When BaMg2(PO4)2 (R-3) is calculated with DFT-r2SCAN, the formation energy is -2.97 eV per atom.
We ran strained cells' levels (r²SCAN, without spin-orbit coupling) on Ba2SbBr (R-3m) and found that its holes' deformation potential is 1.6 eV.
We ran HSE06, with r²SCAN's spin-orbit correction on RbAuS (Cmcm) and found that its calculated band gap in the photodiode is 2.73 eV.
We ran AMSET without the carriers' screening of phonons (r²SCAN's bands fitted to HSE06's, with spin-orbit coupling) on MgSiAsP (I212121) and found that its mobility of holes at 900 K by AMSET is 15 cm²/(V s), its peak power factor with holes at 900 K by AMSET is 18.1 μW/(cm K²), its Seebeck coefficient with 10¹⁹ holes per cm³ at 900 K by AMSET is 480 μV/K, its peak figure of merit with holes at 900 K for an assumed lattice is 0.99, its mobility of holes at 900 K by AMSET along the second-best axis is 14 cm²/(V s) and its rate at which polar phonons scatter holes in the pure crystal at 900 K is 112.4 per ps.
We ran a photodiode's simulation (drift-diffusion, with HSE06's gap and carriers and r²SCAN+rVV10's spectrum) on ZrSnTe4 (Cmc21) (wavelength: 620, thickness: 100, diameter: 5, bias: 1.2, gap: HSE06, bands: hse06) and found that its photodiode bandwidth is 101.95 GHz, its quantum efficiency at 620 nm is 84 %, its bandwidth-efficiency product is 85.2664 GHz and its saturation current density is 97424.8 A/cm².
We ran DD-RSH-CAM with spin-orbit coupling on Sr2CaBN3 (P4/mmm) and found that its calculated band gap is 2.16 eV.
When TlAs3O8 (P-3) is calculated with HSEsol (remark: without LO-TO splitting), the highest zone-center phonon is 997 cm⁻¹.
We ran r²SCAN+rVV10 on Ag2BeSnSe4 (I-4) (temperature: 100, grain: 2) and found that its lattice thermal conductivity along c at 100 K by the Boltzmann equation in r2SCAN is 2.28 W/(m K).
We ran r²SCAN+rVV10 on AgInGeSe4 (I-4) and found that its density is 5.57 g/cm³, its energy above competing phases is -17 meV/atom and its cohesive energy is 3.38 eV/atom.
We ran DFT-r2SCAN on the (110) surface of BaMg2UN4 (Fmm2) and found that its surface energy is 0.74 J/m².
We ran DFT-r2SCAN on Ca3Ni4As4 (Immm) and found that its volume is 16.6 Å³ per atom.
We ran r²SCAN+U+rVV10 on the Hg3TiS2F6(10-11) surface (P-3m1) (remark: perhaps lowered by a distortion) and found that its surface energy is 0.27 J/m².
We ran Kwant, on bands from HSE06 with spin-orbit coupling on SnS2 (I-42d) and found that its tunnelling current at a reverse bias of 0.3 V is -5.4 log₁₀ of A/cm².
When YAlC (Cmcm) is calculated with optB86b-vdW, the volume is 16.2 Å³ per atom.
We ran DFT-r2SCAN on Ba2ZnF6 (I4/mmm) and found that its density is 5.56 g/cm³, its energy above competing phases is 4 meV/atom and its cohesive energy is 4.87 eV/atom.
We ran r²SCAN, from the elastic constants on NaGd2Se3 (Immm) and found that its longitudinal sound speed of a polycrystal is 4.10 km/s, its shear sound speed of a polycrystal is 2.40 km/s and its Debye temperature from the elastic constants is 265 K.